Simulation summary

formula, symmetry, method, Hill-averaged shear modulus G_H [GPa], Young's modulus (Voigt–Reuss–Hill average) [GPa], Voigt-Reuss-Hill Poisson ratio ν_VRH, polycrystalline P-wave velocity [km s⁻¹], transverse sound velocity v_t of the polycrystalline aggregate [km s⁻¹], Debye temperature Θ_D from the average sound velocity [K]
Pb2GeSi5, No. 8, MACE-MPA-0 (machine-learned potential), 15.72, 42.67, 0.357, 3.709, 1.746, 199.4